Al2NP(010) in No. 8, 3.5 Å film; GGA-PBEsol; CBM depth below vacuum 3.28 eV